First-principles data

Q: What does DFT-r2SCAN give for Na5NdW4O16 in I4_1/a?
A: The mean atoms-in-molecules (AIM) charge on Na is 0.90 e, the mean atoms-in-molecules (AIM) charge on Nd is 2.33 e, the mean atoms-in-molecules (AIM) charge on W is 2.96 e and the mean atoms-in-molecules (AIM) charge on O is -1.17 e.

Q: What does r²SCAN+U give for Ca3Cu2V3O12 in I4_1/acd?
A: The mean atoms-in-molecules (AIM) charge on Ca is 1.63 e, the mean atoms-in-molecules (AIM) charge on Cu is 1.11 e, the mean atoms-in-molecules (AIM) charge on V is 2.25 e and the mean atoms-in-molecules (AIM) charge on O is -1.15 e.

Q: What does DFT-r2SCAN give for ZrMn11B in P1?
A: The mean atoms-in-molecules (AIM) charge on Zr is 1.44 e, the mean atoms-in-molecules (AIM) charge on Mn is -0.03 e and the mean atoms-in-molecules (AIM) charge on B is -1.15 e.

Q: What does r²SCAN+U give for Na2NpO3 in C2/m?
A: The mean atoms-in-molecules (AIM) charge on Na is 0.87 e, the mean atoms-in-molecules (AIM) charge on Np is 2.40 e and the mean atoms-in-molecules (AIM) charge on O is -1.38 e.

Task: estimate the r²SCAN+rVV10 result for C8H9NO6 in Pc.
Answer: mean atoms-in-molecules (AIM) charge on C 0.71 e, mean atoms-in-molecules (AIM) charge on H 0.35 e, mean atoms-in-molecules (AIM) charge on O -1.24 e and mean atoms-in-molecules (AIM) charge on N -1.37 e

Task: estimate the r²SCAN+rVV10 result for CsPbScTe3 in P2_1/m.
Answer: mean atoms-in-molecules (AIM) charge on Cs 0.77 e, mean atoms-in-molecules (AIM) charge on Pb 0.46 e, mean atoms-in-molecules (AIM) charge on Sc 1.71 e and mean atoms-in-molecules (AIM) charge on Te -0.98 e

Q: What does DFT-r2SCAN give for CaCu4Ga8 in I4/mmm?
A: The mean atoms-in-molecules (AIM) charge on Ca is 1.33 e, the mean atoms-in-molecules (AIM) charge on Cu is -0.23 e and the mean atoms-in-molecules (AIM) charge on Ga is -0.05 e.

Task: estimate the r²SCAN+rVV10 result for Be(NO3)2·4H2O in I-42d.
Answer: mean atoms-in-molecules (AIM) charge on N 0.89 e, mean atoms-in-molecules (AIM) charge on H 0.66 e, mean atoms-in-molecules (AIM) charge on Be 1.77 e and mean atoms-in-molecules (AIM) charge on O -0.89 e

Task: estimate the DFT-r2SCAN result for Sc3Rh2Ag in P4/mmm.
Answer: mean atoms-in-molecules (AIM) charge on Sc 1.56 e, mean atoms-in-molecules (AIM) charge on Rh -1.73 e and mean atoms-in-molecules (AIM) charge on Ag -1.22 e

Q: What does DFT-r2SCAN give for ZnIn5 in C2/m?
A: The mean atoms-in-molecules (AIM) charge on Zn is -0.08 e and the mean atoms-in-molecules (AIM) charge on In is 0.02 e.

Q: What does r²SCAN+U give for Sr3Cu2O4F2 in I4/mmm?
A: The mean atoms-in-molecules (AIM) charge on Sr is 1.62 e, the mean atoms-in-molecules (AIM) charge on Cu is 1.06 e, the mean atoms-in-molecules (AIM) charge on O is -1.31 e and the mean atoms-in-molecules (AIM) charge on F is -0.88 e.

Q: What does r²SCAN+U give for Sr8Fe2Ru2O13 in C2/m?
A: The mean atoms-in-molecules (AIM) charge on Sr is 1.56 e, the mean atoms-in-molecules (AIM) charge on Fe is 1.75 e, the mean atoms-in-molecules (AIM) charge on Ru is 0.86 e and the mean atoms-in-molecules (AIM) charge on O is -1.36 e.

Task: estimate the r²SCAN+rVV10 result for FrLiMnS2 in I-4m2.
Answer: mean atoms-in-molecules (AIM) charge on Fr 0.81 e, mean atoms-in-molecules (AIM) charge on Li 0.87 e, mean atoms-in-molecules (AIM) charge on Mn 1.12 e and mean atoms-in-molecules (AIM) charge on S -1.40 e

Q: What does r²SCAN+U give for BaCo(SeO3)2 in C2/c?
A: The mean atoms-in-molecules (AIM) charge on Ba is 1.70 e, the mean atoms-in-molecules (AIM) charge on Co is 1.37 e, the mean atoms-in-molecules (AIM) charge on Se is 2.02 e and the mean atoms-in-molecules (AIM) charge on O is -1.19 e.

Q: What does DFT-r2SCAN give for Zr3C2Bi in P6_3/mmc?
A: The mean atoms-in-molecules (AIM) charge on Zr is 1.74 e, the mean atoms-in-molecules (AIM) charge on C is -2.14 e and the mean atoms-in-molecules (AIM) charge on Bi is -0.92 e.

Task: estimate the DFT-r2SCAN result for LiBaAlF6 in P2_1/c.
Answer: mean atoms-in-molecules (AIM) charge on Li 0.91 e, mean atoms-in-molecules (AIM) charge on Ba 1.77 e, mean atoms-in-molecules (AIM) charge on Al 2.64 e and mean atoms-in-molecules (AIM) charge on F -0.89 e